First-principles data

Crystal  Space group  System  Theory  Remark  Result
anti-ThCr2Si2-type BiGd2O2  -  (001) in-plane biaxial strain of +2%, no out-of-plane cell relaxation  CHGNet 0.3.0 (machine-learned potential)  -  frequency of the lowest Γ-point optical mode (negative values denote imaginary frequencies) 24.82 1/cm
HfSTe  P-3m1  -  r2SCAN+rVV10  -  frequency of the lowest Γ-point optical mode (negative values denote imaginary frequencies) 21.19 1/cm
orthorhombic GeMg2O4  Imma, No. 74  +2% [001] uniaxial strain, lateral dimensions fixed  HSE06 hybrid DFT  -  frequency of the lowest Γ-point optical mode (negative values denote imaginary frequencies) 157.7 1/cm
rhombohedral Mg2Pb3S3Se2  R3m, No. 160  -  r2SCAN meta-GGA  -  frequency of the lowest Γ-point optical mode (negative values denote imaginary frequencies) 34.02 1/cm; isotropic average of the lattice thermal conductivity tensor at 300 K 1.081 W/m·K; basal-plane (⊥ c) lattice thermal conductivity at T = 300 K 1.087 W/m·K; lattice thermal conductivity κL along c at 300 K 1.068 W/m·K; direction-averaged lattice contribution to the thermal conductivity at 300 K with every element isotopically pure 1.083 W/m·K
orthorhombic AlMn3Si2  Cmmm, No. 65  same cell size and shape as Mn3Ga2Al  HSE06 hybrid DFT  doubtful  frequency of the lowest Γ-point optical mode (negative values denote imaginary frequencies) 107.1 1/cm
hexagonal SSeSn  P63mc, No. 186  -  rVV10  -  frequency of the lowest Γ-point optical mode (negative values denote imaginary frequencies) 27.63 1/cm
Ti2PdSi2  Immm  -  HSE06 hybrid DFT  -  frequency of the lowest Γ-point optical mode (negative values denote imaginary frequencies) 146.3 1/cm
monoclinic ordered Si0.5Ge0.125Sn0.375  Cm, No. 8  -  r2SCAN meta-GGA  -  frequency of the lowest Γ-point optical mode (negative values denote imaginary frequencies) 62.86 1/cm